DFT results

Ag5BiTe6 (space group C2/m), neutral Te-on-Ag antisite (site 1 of 3), 36-atom cell by GGA-PBEsol → DOS near E_F (about ±0.4 eV) 0.459 states/eV per atom
Mg-Ag-Cu-In compound MgAgCuIn (space group F-43m), Zn-for-In substitution (Zn(In)), 1 in 8 by r2SCAN meta-GGA → DOS near E_F (about ±0.4 eV) 0.213 states/eV per atom
MgCdS2 (space group Pmc21), (010) surface, 21.1 Å film by r2SCAN+D3(BJ)-ATM → E_vac − E_VBM 6.64 eV
KZrTe2 (potassium zirconium telluride) (space group R3m), (11-20) surface, 4.1 Å film by HSE06 hybrid DFT (remark: doubtful: it includes the strain energy of another functional's geometry) → surface energy σ 0.27 J m-2